According to r2SCAN, an In atom (neighbours O at 2.03, 2.08, 2.09 and 2.11 Å; nearest metal Zn at 2.98 Å; 2.65 Å from the defect) at interstitial H (charge 0; as H on metal; nearest metals Zn at 1.7 Å, Zn at 1.9 Å, In at 2.1 Å, In at 2.7 Å and Zn at 3.1 Å) in amorphous InZnO_x (In/Zn = 1/3) (remark: a learned potential made the glass; the structure isn't a minimum in HSE06; this method's Ga and In couplings were 30 to 70% too small in two measured radicals; the isotropic part lacks core polarization; this form is never the stable one in HSE06) has a ¹¹⁵In isotropic hyperfine coupling constant of -53.0 MHz, a smallest-magnitude principal value of the ¹¹⁵In hyperfine tensor of -51.7 MHz, an intermediate-magnitude principal value of the ¹¹⁵In hyperfine tensor of -53.1 MHz and a largest-magnitude principal value of the ¹¹⁵In hyperfine tensor of -54.3 MHz.
According to r2SCAN, an In atom (neighbours O at 2.12, 2.19, 2.19, 2.23, 2.24 and 2.47 Å; nearest metal Zn at 3.09 Å; 4.97 Å from the defect) at an O vacancy (charge +1; the missing O was bonded to 3 In and 1 Zn; nearest metals Zn at 2.0 Å, In at 2.1 Å, In at 2.6 Å, In at 3.1 Å and Zn at 3.6 Å) in amorphous mixed oxide of indium, gallium and zinc in the atomic proportions 4:2:3 (remark: not checked against measurements; a learned potential made the glass; it may ionize in a larger cell; this method's Ga and In couplings were 30 to 70% too small in two measured radicals; the isotropic part lacks core polarization; this form is never the stable one in HSE06) has a ¹¹⁵In isotropic hyperfine coupling constant of 233 MHz, a smallest-magnitude principal value of the ¹¹⁵In hyperfine tensor of 228 MHz, an intermediate-magnitude principal value of the ¹¹⁵In hyperfine tensor of 229 MHz and a largest-magnitude principal value of the ¹¹⁵In hyperfine tensor of 242 MHz.
At the LAK on r2SCAN geometries level, an In atom (neighbours O at 2.09, 2.10 and 2.13 Å; nearest metal Zn at 3.06 Å; 2.38 Å from the defect) with the most spin in its sphere at an O vacancy holding two H (charge +1; as one H on metal and a hydroxyl; the missing O was bonded to 2 In and 1 Ga; nearest metals Ga at 1.9 Å, In at 2.4 Å, In at 2.5 Å, Zn at 3.2 Å and Zn at 3.7 Å) in amorphous mixed oxide of indium, gallium and zinc in the atomic proportions 5:1:6 (remark: not checked against measurements; a learned potential made the glass; the isotropic part lacks core polarization; this form is never the stable one in HSE06) shows a ¹¹⁵In isotropic hyperfine coupling constant of 6786 MHz, a smallest-magnitude principal value of the ¹¹⁵In hyperfine tensor of 6671 MHz, an intermediate-magnitude principal value of the ¹¹⁵In hyperfine tensor of 6676 MHz and a largest-magnitude principal value of the ¹¹⁵In hyperfine tensor of 7011 MHz.
According to r2SCAN, an In atom (neighbours O at 2.04, 2.10, 2.15, 2.16 and 2.20 Å; nearest metal Ga at 3.01 Å; 3.77 Å from the defect) at an O vacancy (charge +1; the missing O was bonded to 1 Ga and 3 Zn; nearest metals Zn at 1.8 Å, Zn at 1.8 Å, Zn at 2.1 Å, Ga at 2.7 Å and In at 3.5 Å) in amorphous mixed oxide of indium, gallium and zinc in the atomic proportions 1:2:1 (remark: not checked against measurements; a learned potential made the glass; it may ionize in a larger cell; this method's Ga and In couplings were 30 to 70% too small in two measured radicals; the isotropic part lacks core polarization; this form is never the stable one in HSE06) has a ¹¹⁵In isotropic hyperfine coupling constant of 114 MHz, a smallest-magnitude principal value of the ¹¹⁵In hyperfine tensor of 113 MHz, an intermediate-magnitude principal value of the ¹¹⁵In hyperfine tensor of 114 MHz and a largest-magnitude principal value of the ¹¹⁵In hyperfine tensor of 115 MHz.
According to LAK on r2SCAN geometries, an In atom (neighbours O at 2.04, 2.08, 2.16 and 2.51 Å; nearest metal In at 3.10 Å; 1.86 Å from the defect) with the most spin in its sphere at an O vacancy (charge +1; the missing O was bonded to 3 In and 1 Ga; nearest metals In at 1.9 Å, In at 2.1 Å, Ga at 2.2 Å, In at 2.7 Å and Ga at 3.3 Å) in amorphous InGaO_x (In/Ga = 2/1) (remark: not checked against measurements; a learned potential made the glass; the isotropic part lacks core polarization; this form is never the stable one in HSE06) has a ¹¹⁵In isotropic hyperfine coupling constant of 3571 MHz, a smallest-magnitude principal value of the ¹¹⁵In hyperfine tensor of 3471 MHz, an intermediate-magnitude principal value of the ¹¹⁵In hyperfine tensor of 3477 MHz and a largest-magnitude principal value of the ¹¹⁵In hyperfine tensor of 3764 MHz.
According to HSE06 on r2SCAN geometries, an In atom (neighbours O at 2.11, 2.20, 2.20, 2.23, 2.24 and 2.33 Å; nearest metal Ga at 3.26 Å; 4.68 Å from the defect) at an O vacancy (charge +1; the missing O was bonded to 1 In, 2 Ga and 1 Zn; nearest metals In at 2.1 Å, Ga at 2.4 Å, Zn at 2.6 Å, Ga at 2.8 Å and Zn at 3.2 Å) in amorphous In-Ga-Zn oxide (In:Ga:Zn = 1:4:1) (remark: not checked against measurements; a learned potential made the glass; this method's Ga and In couplings were 30 to 70% too small in two measured radicals; the isotropic part lacks core polarization; this form is never the stable one in HSE06) has a ¹¹⁵In isotropic hyperfine coupling constant of 87.0 MHz, a smallest-magnitude principal value of the ¹¹⁵In hyperfine tensor of 87.0 MHz, an intermediate-magnitude principal value of the ¹¹⁵In hyperfine tensor of 87.0 MHz and a largest-magnitude principal value of the ¹¹⁵In hyperfine tensor of 88.0 MHz.
At the HSE06 on r2SCAN geometries level, an In atom (neighbours O at 2.05, 2.15, 2.16, 2.21 and 2.39 Å; nearest metal Zn at 2.93 Å; 2.14 Å from the defect) at an O vacancy (charge +1; the missing O was bonded to 3 In and 1 Ga; nearest metals In at 2.0 Å, In at 2.1 Å, In at 2.4 Å, Ga at 2.4 Å and Ga at 2.9 Å) in amorphous InGaZnO4 (remark: not checked against measurements; a learned potential made the glass; this method's Ga and In couplings were 30 to 70% too small in two measured radicals; the isotropic part lacks core polarization; this form is never the stable one in HSE06) shows a ¹¹⁵In isotropic hyperfine coupling constant of 392 MHz, a smallest-magnitude principal value of the ¹¹⁵In hyperfine tensor of 364 MHz, an intermediate-magnitude principal value of the ¹¹⁵In hyperfine tensor of 366 MHz and a largest-magnitude principal value of the ¹¹⁵In hyperfine tensor of 445 MHz.
At the LAK on r2SCAN geometries level, an In atom (neighbours O at 2.07, 2.09, 2.14, 2.14 and 2.23 Å; nearest metal Ga at 3.11 Å; 4.77 Å from the defect) at an O vacancy (charge +1; the missing O was bonded to 1 In, 1 Ga and 2 Zn; nearest metals Ga at 1.9 Å, Zn at 2.2 Å, Zn at 2.2 Å, In at 2.4 Å and In at 3.5 Å) in amorphous mixed oxide of indium, gallium and zinc in the atomic proportions 3:2:1 (remark: not checked against measurements; a learned potential made the glass; it may ionize in a larger cell; the isotropic part lacks core polarization; this form is never the stable one in HSE06) shows a ¹¹⁵In isotropic hyperfine coupling constant of 89.0 MHz, a smallest-magnitude principal value of the ¹¹⁵In hyperfine tensor of 85.0 MHz, an intermediate-magnitude principal value of the ¹¹⁵In hyperfine tensor of 85.0 MHz and a largest-magnitude principal value of the ¹¹⁵In hyperfine tensor of 98.0 MHz.
At the LAK on r2SCAN geometries level, an In atom (neighbours O at 2.09, 2.09, 2.11, 2.24, 2.30 and 2.51 Å; nearest metal Zn at 3.23 Å; 2.45 Å from the defect) at interstitial H (charge 0; as H on metal; nearest metals Zn at 1.7 Å, In at 2.5 Å, In at 2.7 Å, Zn at 2.9 Å and In at 3.1 Å) in amorphous mixed oxide of indium, gallium and zinc in the atomic proportions 4:1:1 (remark: a learned potential made the glass; the structure isn't a minimum in HSE06; the isotropic part lacks core polarization; this form is never the stable one in HSE06) shows a ¹¹⁵In isotropic hyperfine coupling constant of -98.0 MHz, a smallest-magnitude principal value of the ¹¹⁵In hyperfine tensor of -95.0 MHz, an intermediate-magnitude principal value of the ¹¹⁵In hyperfine tensor of -98.0 MHz and a largest-magnitude principal value of the ¹¹⁵In hyperfine tensor of -102 MHz.
At the HSE06 on r2SCAN geometries level, an In atom (neighbours O at 2.02, 2.05, 2.12 and 2.18 Å; nearest metal Ga at 3.11 Å; 2.12 Å from the defect) at an O vacancy (charge +1; the missing O was bonded to 3 In and 1 Ga; nearest metals In at 2.1 Å, In at 2.1 Å, Ga at 2.4 Å, In at 2.6 Å and In at 3.6 Å) in amorphous InGaO_x (In/Ga = 3/1) (remark: not checked against measurements; a learned potential made the glass; it may ionize in a larger cell; this method's Ga and In couplings were 30 to 70% too small in two measured radicals; the isotropic part lacks core polarization; this form is never the stable one in HSE06) shows a ¹¹⁵In isotropic hyperfine coupling constant of 838 MHz, a smallest-magnitude principal value of the ¹¹⁵In hyperfine tensor of 800 MHz, an intermediate-magnitude principal value of the ¹¹⁵In hyperfine tensor of 803 MHz and a largest-magnitude principal value of the ¹¹⁵In hyperfine tensor of 910 MHz.
According to LAK on r2SCAN geometries, an In atom (neighbours O at 2.04, 2.17, 2.26, 2.28 and 2.29 Å; nearest metal In at 2.99 Å; 2.83 Å from the defect) at an O vacancy holding one H (charge 0; as H on metal; the missing O was bonded to 4 In; nearest metals In at 1.9 Å, In at 2.3 Å, Zn at 2.6 Å, In at 2.8 Å and In at 2.9 Å) in amorphous mixed oxide of indium, gallium and zinc in the atomic proportions 10:1:1 (remark: not checked against measurements; a learned potential made the glass; it may ionize in a larger cell; the isotropic part lacks core polarization; this form is never the stable one in HSE06) has a ¹¹⁵In isotropic hyperfine coupling constant of 1354 MHz, a smallest-magnitude principal value of the ¹¹⁵In hyperfine tensor of 1302 MHz, an intermediate-magnitude principal value of the ¹¹⁵In hyperfine tensor of 1306 MHz and a largest-magnitude principal value of the ¹¹⁵In hyperfine tensor of 1454 MHz.
According to r2SCAN, an In atom (neighbours O at 2.12, 2.14, 2.17, 2.19, 2.25 and 2.36 Å; nearest metal Zn at 3.02 Å; 3.52 Å from the defect) at interstitial H (charge 0; as H on metal; nearest metals Zn at 1.7 Å, Zn at 1.9 Å, In at 2.7 Å, Ga at 3.1 Å and In at 3.3 Å) in amorphous In-Ga-Zn oxide (In:Ga:Zn = 3:1:2) (remark: a learned potential made the glass; the structure isn't a minimum in HSE06; this method's Ga and In couplings were 30 to 70% too small in two measured radicals; the isotropic part lacks core polarization; this form is never the stable one in HSE06) has a ¹¹⁵In isotropic hyperfine coupling constant of -29.6 MHz, a smallest-magnitude principal value of the ¹¹⁵In hyperfine tensor of -29.0 MHz, an intermediate-magnitude principal value of the ¹¹⁵In hyperfine tensor of -29.6 MHz and a largest-magnitude principal value of the ¹¹⁵In hyperfine tensor of -30.2 MHz.
According to r2SCAN, an In atom (neighbours O at 2.08, 2.12, 2.14, 2.17 and 2.18 Å; nearest metal Zn at 3.05 Å; 5.16 Å from the defect) at an O vacancy (charge +1; the missing O was bonded to 3 Zn; nearest metals Zn at 1.7 Å, Zn at 1.8 Å, Zn at 2.1 Å, Zn at 2.9 Å and Zn at 3.2 Å) in amorphous InZnO_x (In/Zn = 1/2) (remark: not checked against measurements; a learned potential made the glass; it may ionize in a larger cell; this method's Ga and In couplings were 30 to 70% too small in two measured radicals; the isotropic part lacks core polarization; this form is never the stable one in HSE06) has a ¹¹⁵In isotropic hyperfine coupling constant of 99.0 MHz, a smallest-magnitude principal value of the ¹¹⁵In hyperfine tensor of 95.0 MHz, an intermediate-magnitude principal value of the ¹¹⁵In hyperfine tensor of 96.0 MHz and a largest-magnitude principal value of the ¹¹⁵In hyperfine tensor of 106 MHz.
At the r2SCAN level, an In atom (neighbours O at 2.08, 2.09, 2.10 and 2.18 Å; nearest metal Ga at 2.96 Å; 1.67 Å from the defect) with the most spin in its sphere at an O vacancy holding one H (charge 0; as H on metal; the missing O was bonded to 2 In and 2 Ga; nearest metals In at 1.7 Å, Zn at 1.8 Å, Ga at 2.2 Å, Ga at 3.2 Å and Ga at 3.6 Å) in amorphous mixed oxide of indium, gallium and zinc in the atomic proportions 2:3:1 (remark: not checked against measurements; a learned potential made the glass; it may ionize in a larger cell; this method's Ga and In couplings were 30 to 70% too small in two measured radicals; the isotropic part lacks core polarization; this form is never the stable one in HSE06) shows a ¹¹⁵In isotropic hyperfine coupling constant of 1650 MHz, a smallest-magnitude principal value of the ¹¹⁵In hyperfine tensor of 1578 MHz, an intermediate-magnitude principal value of the ¹¹⁵In hyperfine tensor of 1587 MHz and a largest-magnitude principal value of the ¹¹⁵In hyperfine tensor of 1785 MHz.
At the LAK on r2SCAN geometries level, an In atom (neighbours O at 2.07, 2.10, 2.10, 2.16 and 2.26 Å; nearest metal In at 3.17 Å; 5.02 Å from the defect) at an O vacancy (charge +1; the missing O was bonded to 1 In and 2 Ga; nearest metals In at 1.5 Å, Ga at 1.8 Å, Ga at 3.5 Å, Ga at 3.5 Å and In at 3.5 Å) in amorphous InGaO_x (In/Ga = 1/1) (remark: not checked against measurements; a learned potential made the glass; the isotropic part lacks core polarization; this form is never the stable one in HSE06) shows a ¹¹⁵In isotropic hyperfine coupling constant of 44.6 MHz, a smallest-magnitude principal value of the ¹¹⁵In hyperfine tensor of 41.1 MHz, an intermediate-magnitude principal value of the ¹¹⁵In hyperfine tensor of 41.8 MHz and a largest-magnitude principal value of the ¹¹⁵In hyperfine tensor of 50.8 MHz.
According to HSE06 on r2SCAN geometries, an In atom (neighbours O at 2.14, 2.19, 2.20, 2.22, 2.31 and 2.34 Å; nearest metal In at 3.30 Å; 4.3 Å from the defect) at an O vacancy (charge +1; the missing O was bonded to 3 In and 1 Zn; nearest metals In at 1.9 Å, Zn at 2.2 Å, In at 2.3 Å, In at 2.4 Å and Ga at 3.3 Å) in amorphous mixed oxide of indium, gallium and zinc in the atomic proportions 2:1:1 (remark: not checked against measurements; a learned potential made the glass; this method's Ga and In couplings were 30 to 70% too small in two measured radicals; the isotropic part lacks core polarization; this form is never the stable one in HSE06) has a ¹¹⁵In isotropic hyperfine coupling constant of 83.0 MHz, a smallest-magnitude principal value of the ¹¹⁵In hyperfine tensor of 80.0 MHz, an intermediate-magnitude principal value of the ¹¹⁵In hyperfine tensor of 80.0 MHz and a largest-magnitude principal value of the ¹¹⁵In hyperfine tensor of 90.0 MHz.